Relaxed structures from a DFT study of interstitial H in amorphous In-Sn oxide (In:Sn = 9:1)

They can include metastable forms and reference structures, such as a clean host or a free molecule. Learned potentials proposed many of the starting structures, and made any amorphous part.

A periodic cell (HIn54O93Sn6, charge +1), relaxed in r2SCAN:
154
Lattice="12.5936 0 0 0 12.5936 0 0 0 12.5936" pbc="T T T"
In 4.949 8.94 0.01
O 5.232 2.211 0.098
O 8.334 4.591 0.154
In 7.401 11.944 0.2
O 0.157 7.133 0.28
In 10.019 2.971 0.429
O 1.754 3.238 0.425
O 6.39 7.294 0.376
O 9.322 11.253 0.5
O 11.292 1.3 0.687
In 10.587 6.519 0.736
O 3.31 7.825 0.938
In 8.045 8.447 0.93
In 12.512 9.104 1.03
In 2.485 11.93 0.966
In 0.498 4.823 1.117
O 10.362 8.717 1.571
O 1.127 0.777 1.678
In 3.951 5.807 1.759
O 1.619 10.133 1.761
O 7.194 2.783 1.966
O 5.016 9.857 2.03
O 11.702 11.046 1.986
O 8.912 6.69 2.105
O 6.573 12.429 2.084
In 5.37 1.661 2.225
In 7.83 4.899 2.282
O 9.685 3.639 2.384
O 1.969 5.489 2.421
O 7.844 9.904 2.39
Sn 9.76 10.636 2.413
O 3.617 0.462 2.469
In 2.18 2.484 2.547
O 11.756 5.891 2.47
O 0.068 3.116 2.556
O 4.085 3.524 2.569
In 3.215 9.072 2.717
In 11.828 1.016 2.801
O 5.871 5.629 2.918
O 12.583 8.374 3.297
Sn 6.218 10.835 3.323
O 9.733 12.497 3.288
O 3.922 7.252 3.422
In 10.443 7.654 3.491
In 8.458 2.294 3.652
In 0.346 10.449 3.709
In 11.267 4.22 3.756
In 0.965 6.552 3.888
Sn 5.768 7.315 4.168
O 9.986 9.615 4.245
O 5.905 2.092 4.282
O 2.466 10.338 4.272
O 0.225 12.465 4.255
O 10.653 2.256 4.397
In 5.254 4.074 4.4
O 7.695 4.244 4.402
O 2.287 1.884 4.543
In 3.021 12.487 4.462
O 5.647 9.257 4.582
O 7.729 7.327 4.673
O 10.53 6.048 4.773
O 5.079 11.938 4.784
O 0.37 4.732 5.026
O 7.531 10.976 4.967
In 9.38 11.888 5.282
O 2.014 7.461 5.441
O 8.446 1.328 5.573
In 8.7 5.61 5.666
O 5.208 6.322 5.789
In 8.265 9.05 5.791
In 6.35 0.936 5.877
O 3.752 4.085 5.911
O 0.011 10.199 5.88
In 1.628 3.174 5.995
In 2.058 9.488 6.234
Sn 10.312 2.141 6.428
In 5.545 10.443 6.424
O 2.266 12.067 6.403
In 0.141 12.409 6.359
O 10.117 4.139 6.506
In 3.143 6.135 6.554
O 10.679 0.123 6.653
O 12.389 2.14 6.817
O 9.581 7.691 6.846
In 11.945 5.225 6.865
O 9.567 10.406 6.861
In 11.289 9.012 6.997
O 3.891 9.604 7.161
O 12.283 7.193 7.28
O 6.342 12.112 7.336
O 1.604 4.918 7.397
O 6.781 8.924 7.367
O 7.706 5.745 7.479
O 6.117 2.337 7.553
In 5.914 6.997 7.692
O 2.43 2.305 7.788
In 4.272 3.237 7.917
O 1.467 9.117 8.2
In 2.515 0.276 8.296
O 3.857 7.064 8.345
O 9.915 1.947 8.444
O 5.331 4.975 8.425
O 0.405 12.482 8.536
In 8.915 7.115 8.718
O 11.978 4.237 8.8
In 9.78 11.25 8.758
In 7.202 4.179 8.9
In 6.334 0.691 9.037
In 11.958 1.699 9.009
O 11.453 9.887 9.021
In 0.543 7.467 9.161
In 3.396 9.112 9.187
In 1.459 4.084 9.347
O 4.292 0.766 9.353
O 8.907 9.354 9.556
O 2.595 11.22 9.647
O 8.118 12.289 9.604
O 6.931 7.389 9.706
O 11.017 6.96 9.797
O 5.104 10.446 9.784
O 3.474 3.787 9.943
O 8.789 5.296 9.896
In 6.894 9.518 9.944
O 7.373 2.397 9.999
In 0.579 10.707 10.064
Sn 9.126 1.36 10.295
In 4.347 5.785 10.253
O 1.579 5.999 10.254
O 10.679 12.592 10.303
O 0.726 2.386 10.377
In 10.777 4.822 10.356
O 1.329 8.778 10.707
In 10.493 8.735 10.772
O 10.323 2.829 10.941
O 6.148 4.683 10.949
O 4.09 7.861 10.877
Sn 4.048 11.963 10.852
O 5.908 0.129 11.453
In 7.482 6.193 11.494
O 0.588 12.033 11.786
O 2.989 0.84 11.941
H 5.575 0.977 11.937
In 3.538 3.107 11.927
In 2.139 7.258 11.903
O 11.67 9.926 11.855
O 9.216 7.481 11.968
O 6.928 9.898 12.104
In 0.789 1.485 12.246
In 7.012 3.061 12.165
O 8.411 1.361 12.265
O 3.611 5.281 12.325
O 3.729 10.72 12.356
In 11.152 11.937 12.377
O 11.32 4.74 12.456

A periodic cell (HIn54O93Sn6, charge +1), relaxed in HSE06:
154
Lattice="12.5936 0 0 0 12.5936 0 0 0 12.5936" pbc="T T T"
In 4.942 8.94 0.016
O 5.247 2.229 0.12
O 8.284 4.563 0.176
In 7.393 11.954 0.222
O 0.097 7.2 0.3
In 10.015 2.954 0.411
O 1.757 3.21 0.411
O 6.404 7.326 0.358
O 9.309 11.332 0.576
O 11.297 1.298 0.696
In 10.614 6.512 0.753
O 3.288 7.833 0.908
In 8.073 8.432 0.946
In 12.456 9.154 1.046
In 2.533 11.912 0.99
In 0.492 4.75 1.151
O 1.137 0.742 1.64
O 10.309 8.731 1.614
In 3.932 5.818 1.739
O 1.613 10.128 1.756
O 7.235 2.721 2.029
O 4.974 9.897 2.011
O 11.684 11.031 2.048
O 8.924 6.651 2.098
O 6.552 12.411 2.091
In 5.396 1.657 2.242
In 7.851 4.853 2.31
O 9.739 3.616 2.35
O 1.95 5.543 2.383
O 7.832 9.895 2.391
O 3.617 0.477 2.473
In 2.191 2.415 2.543
O 4.037 3.523 2.532
O 11.775 5.858 2.475
Sn 9.741 10.641 2.454
O 0.104 3.086 2.587
In 3.211 9.066 2.709
In 11.853 0.988 2.786
O 5.874 5.579 2.954
O 12.555 8.37 3.317
Sn 6.21 10.812 3.31
O 9.72 12.485 3.335
O 3.971 7.257 3.36
In 10.424 7.65 3.499
In 8.552 2.277 3.642
In 0.357 10.436 3.723
In 11.282 4.216 3.765
In 0.944 6.552 3.876
Sn 5.781 7.286 4.176
O 0.243 12.456 4.241
O 5.752 2.123 4.317
O 9.954 9.582 4.27
O 2.465 10.326 4.266
O 10.676 2.264 4.402
In 5.114 4.072 4.356
O 7.813 4.204 4.382
O 2.3 1.877 4.55
O 5.643 9.231 4.54
In 3.05 12.482 4.473
O 7.727 7.296 4.694
O 5.097 11.929 4.748
O 10.528 6.048 4.765
O 0.378 4.739 5.042
O 7.526 10.931 4.968
In 9.328 11.908 5.322
O 2.036 7.45 5.409
O 8.434 1.345 5.567
In 8.715 5.575 5.666
O 5.186 6.322 5.786
In 8.293 9.03 5.786
In 6.336 0.999 5.866
O 3.706 4.117 5.912
O 0.035 10.187 5.899
In 1.633 3.163 6.005
In 2.073 9.463 6.226
In 0.152 12.401 6.336
Sn 10.348 2.154 6.424
In 5.6 10.448 6.376
O 2.263 12.084 6.384
O 10.161 4.143 6.515
O 10.707 0.153 6.585
In 3.132 6.148 6.568
O 12.409 2.152 6.834
In 11.972 5.239 6.879
O 9.593 7.713 6.88
O 9.568 10.433 6.886
In 11.284 9.028 7.004
O 3.908 9.701 7.116
O 12.293 7.212 7.276
O 6.785 8.901 7.312
O 6.329 12.149 7.284
O 1.622 4.913 7.428
O 7.719 5.734 7.481
O 6.071 2.349 7.553
In 5.939 6.988 7.666
O 2.464 2.278 7.772
In 4.252 3.271 7.916
O 1.56 9.059 8.213
In 2.549 0.252 8.272
O 3.904 7.101 8.309
O 9.965 1.944 8.433
O 5.307 4.992 8.438
O 0.434 12.469 8.512
In 8.92 7.113 8.729
O 11.996 4.314 8.825
In 9.754 11.213 8.803
In 7.173 4.219 8.929
In 6.328 0.701 8.994
In 11.986 1.655 8.991
O 11.463 9.896 9.017
In 0.548 7.465 9.148
In 3.49 9.133 9.111
O 4.306 0.72 9.355
In 1.446 4.111 9.385
O 8.921 9.36 9.613
O 2.613 11.2 9.639
O 8.11 12.329 9.558
O 6.951 7.396 9.705
O 10.998 6.956 9.776
O 5.144 10.432 9.793
O 8.782 5.305 9.909
O 7.369 2.411 9.96
O 3.454 3.792 9.963
In 6.917 9.496 10.019
In 0.588 10.723 10.038
O 10.643 0.003 10.288
Sn 9.118 1.38 10.258
In 4.31 5.807 10.268
O 1.634 6.045 10.262
O 0.692 2.4 10.369
In 10.764 4.824 10.362
O 1.092 8.779 10.739
In 10.546 8.705 10.779
Sn 4.058 11.943 10.849
O 10.282 2.85 10.937
O 6.156 4.705 10.93
O 4.027 7.894 10.862
O 5.894 0.114 11.486
In 7.495 6.19 11.514
O 0.522 12.04 11.721
O 2.999 0.805 11.945
In 2.065 7.362 11.899
O 11.544 9.964 11.926
H 5.567 0.954 11.956
In 3.561 3.131 11.956
O 9.238 7.463 11.985
In 7.006 3.054 12.12
O 6.933 9.909 12.133
In 0.835 1.447 12.211
O 8.399 1.37 12.223
O 3.68 5.258 12.334
O 3.713 10.7 12.335
In 11.104 11.973 12.354
O 11.334 4.74 12.455

A periodic cell (HIn54O93Sn6, charge -1), relaxed in r2SCAN:
154
Lattice="12.5936 0 0 0 12.5936 0 0 0 12.5936" pbc="T T T"
O 5.114 2.281 0.131
O 8.339 4.572 0.092
In 7.359 11.989 0.125
O 0.165 7.101 0.287
O 1.703 3.257 0.437
O 6.385 7.27 0.355
In 9.954 2.969 0.465
O 9.291 11.339 0.644
In 10.542 6.518 0.698
O 11.253 1.304 0.761
O 3.317 7.821 0.934
In 8.019 8.454 0.933
In 2.461 11.963 0.93
In 12.543 9.094 0.965
In 0.46 4.849 1.125
O 10.379 8.668 1.546
O 1.088 0.788 1.686
O 1.662 10.136 1.716
In 3.917 5.794 1.757
O 7.022 2.969 1.868
O 11.761 10.919 1.935
O 6.371 12.365 1.939
O 5.089 9.711 2.05
O 8.873 6.692 2.082
In 5.331 1.69 2.18
In 7.764 4.932 2.229
O 9.63 3.674 2.414
O 1.929 5.515 2.416
O 7.873 9.883 2.443
O 3.557 0.521 2.47
O 11.687 5.887 2.461
Sn 9.82 10.537 2.48
In 2.162 2.491 2.557
O 0.055 3.126 2.585
O 4.016 3.601 2.601
In 3.218 9.073 2.693
In 11.847 1.013 2.887
O 5.825 5.675 2.919
H 8.171 0.719 3.139
O 0.049 8.352 3.291
Sn 6.216 10.851 3.293
O 3.839 7.245 3.463
In 10.498 7.551 3.452
O 10.207 12.195 3.553
In 8.361 2.342 3.652
In 0.376 10.443 3.685
In 11.247 4.204 3.772
In 1.035 6.572 3.931
Sn 5.715 7.335 4.165
O 5.807 2.114 4.291
O 9.977 9.398 4.269
O 2.482 10.314 4.268
O 0.448 12.472 4.256
In 5.197 4.099 4.4
O 7.639 4.24 4.399
O 10.676 2.238 4.454
In 2.975 12.501 4.455
O 2.306 1.931 4.565
O 5.678 9.272 4.583
O 7.674 7.282 4.674
O 5.064 11.941 4.742
O 10.52 6.002 4.803
O 7.539 11.009 4.944
O 0.367 4.76 5.032
In 9.311 12.004 5.391
O 2.009 7.469 5.528
In 8.666 5.596 5.657
In 8.268 9.035 5.71
O 8.469 1.384 5.818
O 5.181 6.338 5.793
In 6.343 1.012 5.897
O 0.021 10.208 5.866
In 1.623 3.196 6.017
O 3.738 4.095 5.952
In 2.066 9.51 6.257
In 5.564 10.476 6.399
O 2.292 12.046 6.43
In 0.163 12.41 6.358
Sn 10.319 2.167 6.49
O 10.103 4.163 6.545
In 3.155 6.132 6.608
O 10.715 0.107 6.799
O 12.406 2.127 6.834
O 9.564 7.672 6.831
O 9.549 10.403 6.816
In 11.921 5.282 6.857
In 11.242 9.022 6.921
O 3.92 9.608 7.134
O 12.287 7.25 7.278
O 6.8 8.936 7.315
O 6.236 12.178 7.337
O 1.585 4.935 7.4
O 7.677 5.746 7.47
O 6.135 2.39 7.593
In 5.92 7.027 7.68
O 2.405 2.293 7.798
In 4.254 3.203 7.968
In 2.562 0.255 8.323
O 1.524 9.171 8.266
O 5.29 4.99 8.411
O 3.878 7.104 8.363
O 10.002 2.045 8.507
O 0.452 12.455 8.558
In 8.909 7.117 8.702
In 9.887 11.306 8.691
O 11.971 4.307 8.796
In 7.164 4.175 8.875
In 12.008 1.655 9.032
O 11.49 9.891 8.98
In 6.367 0.692 9.099
In 0.512 7.542 9.176
In 3.463 9.166 9.181
O 4.29 0.862 9.345
In 1.423 4.128 9.35
O 8.253 12.373 9.431
O 8.924 9.405 9.511
O 6.943 7.413 9.689
O 2.665 11.259 9.744
O 10.995 6.971 9.792
O 5.125 10.42 9.759
O 3.43 3.819 9.939
O 8.776 5.296 9.864
In 6.928 9.55 9.944
O 7.418 2.437 10.007
In 0.615 10.733 10.089
In 4.335 5.803 10.246
O 1.579 6.055 10.209
O 10.733 0.032 10.341
Sn 9.163 1.394 10.3
O 0.722 2.422 10.402
In 10.745 4.804 10.356
In 10.471 8.758 10.738
O 1.218 8.794 10.803
O 6.113 4.7 10.927
O 4.063 7.888 10.883
Sn 4.173 12.073 10.91
O 10.372 2.825 10.995
O 6.089 0.032 11.19
In 7.48 6.175 11.475
O 11.598 9.956 11.848
O 0.565 12.039 11.833
O 2.936 0.857 11.931
In 3.472 3.098 11.906
In 2.141 7.243 11.9
O 9.19 7.5 11.941
O 6.969 9.865 12.109
In 6.917 3.017 12.166
O 8.423 1.386 12.269
In 0.716 1.509 12.275
O 3.531 5.316 12.306
O 3.838 10.799 12.405
In 11.115 11.944 12.431
O 11.301 4.75 12.455
In 4.959 8.944 12.589

A periodic cell (HIn54O93Sn6, charge -1), relaxed in HSE06:
154
Lattice="12.5936 0 0 0 12.5936 0 0 0 12.5936" pbc="T T T"
O 8.295 4.538 0.115
In 7.358 11.984 0.115
O 5.126 2.315 0.175
O 0.145 7.134 0.306
O 6.393 7.287 0.334
In 9.96 2.951 0.44
O 1.696 3.245 0.423
O 9.287 11.36 0.647
O 11.267 1.293 0.743
In 10.563 6.526 0.712
O 3.308 7.838 0.913
In 8.034 8.431 0.934
In 2.505 11.951 0.947
In 12.507 9.113 0.99
In 0.451 4.815 1.147
O 10.344 8.663 1.572
O 1.104 0.763 1.655
O 1.655 10.133 1.712
In 3.893 5.807 1.754
O 7.075 2.886 1.917
O 6.403 12.353 1.932
O 5.056 9.766 2.023
O 11.736 10.916 1.991
O 8.872 6.645 2.072
In 5.373 1.667 2.217
In 7.78 4.871 2.26
O 9.669 3.605 2.389
O 1.901 5.574 2.394
O 7.868 9.867 2.426
O 3.571 0.53 2.466
In 2.161 2.45 2.549
O 11.686 5.866 2.466
Sn 9.795 10.556 2.482
O 0.065 3.105 2.598
O 3.956 3.63 2.572
In 3.227 9.077 2.688
In 11.843 0.988 2.845
O 5.836 5.63 2.947
O 0.019 8.346 3.312
Sn 6.23 10.83 3.277
O 3.898 7.256 3.411
In 10.464 7.557 3.457
O 10.052 12.281 3.485
H 7.757 0.742 3.566
In 8.481 2.302 3.655
In 0.385 10.426 3.697
In 11.258 4.201 3.778
In 0.996 6.572 3.93
Sn 5.744 7.308 4.174
O 0.345 12.449 4.239
O 9.968 9.416 4.259
O 2.479 10.319 4.256
O 5.566 2.125 4.361
In 5.082 4.107 4.365
O 7.718 4.182 4.387
O 10.652 2.251 4.457
O 5.691 9.244 4.542
In 3.052 12.51 4.459
O 2.263 1.902 4.554
O 7.691 7.257 4.7
O 5.094 11.906 4.682
O 10.498 5.999 4.781
O 0.366 4.766 5.044
O 7.556 10.96 4.955
In 9.302 12.015 5.394
O 2.036 7.459 5.493
In 8.672 5.548 5.656
In 8.299 9.022 5.722
O 5.173 6.331 5.788
In 6.4 1.111 5.883
O 8.51 1.392 5.913
O 0.053 10.188 5.882
In 1.633 3.181 6.022
O 3.694 4.127 5.95
In 2.087 9.488 6.243
In 0.177 12.402 6.332
In 5.613 10.495 6.35
O 2.289 12.082 6.385
Sn 10.355 2.174 6.507
O 10.153 4.168 6.552
In 3.148 6.142 6.618
O 10.749 0.122 6.751
O 12.428 2.142 6.849
O 9.579 10.421 6.821
In 11.951 5.284 6.878
O 9.586 7.699 6.869
In 11.263 9.035 6.952
O 3.925 9.725 7.104
O 12.302 7.255 7.282
O 6.795 8.924 7.269
O 6.186 12.246 7.273
O 1.602 4.921 7.421
O 7.69 5.726 7.471
O 6.125 2.436 7.613
In 5.947 7.019 7.657
O 2.452 2.265 7.771
In 4.244 3.235 7.963
In 2.608 0.228 8.28
O 3.92 7.147 8.317
O 1.579 9.129 8.263
O 5.267 5.013 8.429
O 10.073 2.053 8.517
O 0.497 12.431 8.528
In 8.926 7.089 8.707
In 9.866 11.287 8.709
O 11.994 4.404 8.831
In 7.133 4.192 8.901
In 12.043 1.584 9.024
O 11.502 9.907 8.988
In 6.362 0.698 9.07
In 3.526 9.178 9.123
In 0.521 7.535 9.171
O 4.299 0.827 9.342
In 1.417 4.145 9.38
O 8.258 12.431 9.361
O 8.931 9.456 9.562
O 6.986 7.413 9.678
O 2.69 11.245 9.723
O 10.973 6.987 9.781
O 5.161 10.403 9.761
O 8.77 5.289 9.877
O 7.415 2.445 9.999
O 3.418 3.819 9.96
In 6.942 9.52 9.994
In 0.647 10.729 10.061
O 1.625 6.084 10.209
O 10.707 0.034 10.32
Sn 9.163 1.415 10.267
In 4.316 5.815 10.261
O 0.694 2.428 10.387
In 10.736 4.807 10.365
In 10.489 8.755 10.742
O 1.108 8.79 10.806
O 6.112 4.711 10.923
O 4.04 7.898 10.866
Sn 4.182 12.062 10.897
O 10.339 2.846 10.994
O 6.094 0.022 11.179
In 7.49 6.159 11.492
O 0.526 12.039 11.769
O 2.955 0.84 11.937
In 3.493 3.131 11.941
In 2.111 7.298 11.897
O 11.531 9.956 11.908
O 9.203 7.483 11.951
O 6.967 9.861 12.124
O 8.428 1.377 12.236
In 0.767 1.476 12.243
In 6.923 2.99 12.159
O 3.55 5.319 12.317
O 3.831 10.793 12.379
In 11.092 11.955 12.396
O 11.301 4.76 12.457
In 4.954 8.944 12.589

A periodic cell (HIn54O93Sn6, charge +1), relaxed in r2SCAN:
154
Lattice="12.5936 0 0 0 12.5936 0 0 0 12.5936" pbc="T T T"
In 4.895 8.878 0.008
O 5.222 2.313 0.231
O 8.282 4.582 0.173
O 0.094 7.21 0.299
In 10.017 3.033 0.431
O 6.389 7.295 0.388
In 7.441 12.459 0.383
O 1.766 3.215 0.466
O 9.209 11.389 0.5
O 11.286 1.343 0.702
In 10.627 6.558 0.747
O 3.272 7.82 0.953
In 8.052 8.353 1.033
In 12.484 9.194 0.966
In 2.503 11.936 0.984
In 0.486 4.768 1.158
O 10.306 8.761 1.57
O 1.116 0.758 1.711
In 3.938 5.77 1.778
O 1.595 10.154 1.765
O 7.245 2.7 2.048
O 11.653 11.086 1.963
O 8.943 6.656 2.131
O 5.005 9.838 2.051
O 6.542 12.501 2.228
In 5.333 1.746 2.312
In 7.839 4.85 2.304
O 9.715 3.654 2.406
O 1.946 5.534 2.402
O 7.803 9.914 2.357
Sn 9.708 10.683 2.377
O 3.602 0.491 2.508
O 11.771 5.882 2.486
In 2.18 2.456 2.589
O 0.075 3.114 2.598
O 4.044 3.579 2.676
In 3.183 9.07 2.722
In 11.824 1.026 2.804
O 5.891 5.622 2.909
O 12.556 8.397 3.298
Sn 6.201 10.825 3.342
O 9.662 12.544 3.276
O 3.924 7.253 3.419
In 10.45 7.706 3.495
In 8.527 2.245 3.669
In 0.307 10.455 3.711
In 11.271 4.23 3.803
In 0.932 6.56 3.879
Sn 5.774 7.306 4.14
O 9.969 9.684 4.213
O 2.433 10.34 4.278
O 0.088 12.435 4.3
O 5.784 2.115 4.397
O 10.674 2.233 4.412
O 7.717 4.224 4.422
In 5.263 4.125 4.494
In 3.035 12.474 4.5
O 2.213 1.828 4.578
O 5.691 9.236 4.609
O 7.735 7.333 4.656
O 10.572 6.111 4.779
O 5.07 11.913 4.799
O 0.393 4.732 5.041
O 7.53 10.996 4.975
In 9.412 11.878 5.277
O 1.992 7.442 5.447
O 8.468 1.321 5.608
In 8.737 5.622 5.637
O 5.219 6.246 5.734
In 8.23 9.062 5.776
In 6.373 0.949 5.932
O 0 10.182 5.907
In 1.639 3.156 6.029
O 3.721 4.069 5.973
In 2.017 9.464 6.248
Sn 10.336 2.141 6.441
O 10.19 4.151 6.422
In 5.494 10.455 6.421
O 2.273 12.041 6.442
In 0.15 12.403 6.398
In 3.12 6.114 6.563
O 10.661 0.099 6.745
O 12.405 2.105 6.831
O 9.549 7.679 6.823
O 9.557 10.383 6.832
In 11.988 5.246 6.881
In 11.252 9.002 7
O 3.874 9.527 7.108
O 12.281 7.218 7.323
O 1.59 4.908 7.424
O 7.722 5.697 7.444
O 6.738 8.903 7.37
O 6.261 12.108 7.372
O 6.156 2.334 7.617
In 5.913 6.913 7.651
O 2.434 2.267 7.817
In 4.277 3.183 7.969
O 3.87 7.046 8.331
O 1.49 9.143 8.268
In 2.555 0.247 8.35
O 9.967 2.083 8.442
O 5.323 4.944 8.414
O 0.429 12.476 8.57
In 8.933 7.062 8.697
In 9.864 11.312 8.692
O 11.988 4.254 8.81
In 7.198 4.147 8.861
In 12.004 1.716 9.031
O 11.462 9.907 9.015
In 6.362 0.634 9.127
In 0.496 7.528 9.219
In 3.422 9.132 9.17
O 4.322 0.821 9.424
In 1.456 4.113 9.386
O 8.259 12.411 9.431
O 8.896 9.37 9.468
O 6.934 7.321 9.644
In 6.852 9.441 9.624
O 5.087 10.423 9.678
O 2.642 11.252 9.742
O 10.968 6.987 9.809
O 8.786 5.264 9.892
O 7.38 2.413 10.028
O 3.466 3.797 9.967
In 0.599 10.738 10.088
Sn 9.175 1.444 10.242
O 10.733 0.088 10.298
In 4.333 5.788 10.255
O 1.526 6.028 10.277
O 0.761 2.4 10.409
In 10.788 4.847 10.36
O 1.201 8.804 10.81
In 10.408 8.777 10.759
O 10.387 2.864 10.947
O 6.13 4.724 10.924
O 4.021 7.852 10.87
Sn 4.162 12.009 10.93
O 6.146 12.39 11.339
In 7.487 6.202 11.483
H 6.545 10.679 11.691
O 0.568 12.027 11.831
In 3.544 3.081 11.947
In 2.088 7.252 11.931
O 6.791 9.737 11.862
O 11.532 9.998 11.854
O 3.013 0.837 11.99
O 9.19 7.489 11.991
In 6.931 3.099 12.108
In 0.794 1.475 12.271
O 8.482 1.54 12.26
O 3.587 5.286 12.335
O 3.767 10.721 12.385
In 11.098 12.004 12.366
O 11.331 4.772 12.465

A periodic cell (HIn54O93Sn6, charge +1), relaxed in HSE06:
154
Lattice="12.5936 0 0 0 12.5936 0 0 0 12.5936" pbc="T T T"
O 5.249 2.319 0.241
O 8.247 4.562 0.194
O 0.056 7.283 0.314
In 10.01 3.012 0.425
O 6.414 7.318 0.379
In 7.428 12.465 0.371
O 1.772 3.185 0.456
O 9.203 11.44 0.564
O 11.287 1.334 0.717
In 10.659 6.546 0.777
O 3.265 7.824 0.919
In 12.437 9.244 0.98
In 2.556 11.923 1.005
In 8.082 8.31 1.079
In 0.488 4.696 1.19
O 10.273 8.762 1.618
O 1.131 0.728 1.673
In 3.928 5.773 1.762
O 1.594 10.15 1.752
O 4.971 9.876 2.026
O 11.638 11.065 2.019
O 7.276 2.657 2.099
O 8.962 6.62 2.144
O 6.524 12.477 2.207
In 5.361 1.737 2.322
In 7.856 4.813 2.327
O 9.755 3.634 2.384
O 1.938 5.564 2.368
O 7.792 9.9 2.356
Sn 9.689 10.681 2.414
O 3.608 0.501 2.51
O 11.8 5.849 2.491
In 2.196 2.398 2.584
O 0.109 3.081 2.629
O 4.019 3.567 2.648
In 3.187 9.065 2.703
In 11.853 1.002 2.793
O 5.895 5.584 2.948
O 12.544 8.386 3.333
Sn 6.191 10.809 3.326
O 9.658 12.517 3.328
O 3.961 7.256 3.362
In 10.454 7.706 3.519
In 8.588 2.243 3.676
In 0.324 10.443 3.717
In 11.285 4.223 3.81
In 0.931 6.551 3.869
Sn 5.775 7.284 4.158
O 9.928 9.646 4.241
O 2.434 10.322 4.265
O 0.143 12.432 4.276
O 5.704 2.141 4.417
O 10.693 2.237 4.415
O 7.807 4.196 4.409
In 5.156 4.122 4.457
In 3.051 12.466 4.504
O 2.246 1.83 4.581
O 5.674 9.217 4.57
O 7.719 7.313 4.698
O 10.561 6.099 4.769
O 5.078 11.904 4.759
O 7.513 10.952 4.988
O 0.398 4.735 5.055
In 9.356 11.893 5.318
O 2.011 7.424 5.427
O 8.458 1.338 5.614
In 8.744 5.595 5.639
O 5.194 6.252 5.742
In 8.253 9.049 5.786
In 6.363 1.022 5.941
O 0.015 10.174 5.911
In 1.646 3.144 6.035
O 3.69 4.096 5.973
In 2.028 9.438 6.23
Sn 10.37 2.149 6.438
O 10.222 4.15 6.435
In 5.534 10.468 6.379
O 2.264 12.054 6.419
In 0.155 12.394 6.371
In 3.109 6.122 6.586
O 10.688 0.127 6.678
O 12.427 2.118 6.841
In 12.01 5.249 6.895
O 9.56 7.703 6.857
O 9.559 10.407 6.86
In 11.256 9.021 7.013
O 3.879 9.613 7.072
O 12.273 7.225 7.324
O 6.215 12.158 7.333
O 7.726 5.689 7.445
O 6.738 8.905 7.362
O 1.605 4.896 7.454
O 6.12 2.365 7.631
In 5.928 6.914 7.638
O 2.471 2.239 7.793
In 4.254 3.22 7.974
In 2.583 0.226 8.315
O 3.901 7.083 8.302
O 1.536 9.093 8.254
O 10.026 2.077 8.438
O 5.297 4.968 8.433
O 0.45 12.467 8.541
In 8.944 7.045 8.701
In 9.828 11.273 8.747
O 11.999 4.33 8.839
In 7.168 4.183 8.884
In 12.033 1.674 9.011
O 11.467 9.914 9.017
In 6.348 0.65 9.106
In 3.467 9.139 9.108
In 0.49 7.529 9.207
O 4.321 0.79 9.425
In 1.438 4.146 9.428
O 8.249 12.463 9.374
O 8.897 9.405 9.53
O 6.969 7.322 9.638
In 6.855 9.422 9.636
O 5.1 10.411 9.663
O 2.646 11.243 9.719
O 10.95 6.993 9.804
O 8.787 5.267 9.901
O 7.382 2.431 10
O 3.443 3.805 9.987
In 0.604 10.757 10.057
Sn 9.171 1.467 10.209
O 10.691 0.086 10.289
In 4.317 5.798 10.286
O 1.549 6.071 10.299
O 0.724 2.415 10.404
In 10.778 4.85 10.378
O 1.066 8.824 10.804
In 10.426 8.755 10.778
O 6.149 4.745 10.906
O 3.986 7.863 10.857
Sn 4.162 11.99 10.912
O 10.346 2.884 10.956
O 6.136 12.381 11.332
In 7.506 6.203 11.5
H 6.503 10.688 11.662
O 6.756 9.755 11.844
O 0.503 12.035 11.767
In 2.031 7.354 11.924
O 11.432 10.02 11.909
O 3.023 0.813 11.989
In 3.567 3.086 11.972
O 9.215 7.465 12.023
In 6.932 3.1 12.071
In 0.835 1.439 12.24
O 8.463 1.537 12.228
In 11.055 12.03 12.348
O 3.67 5.241 12.35
O 3.752 10.71 12.357
O 11.35 4.771 12.474
In 4.898 8.878 12.592
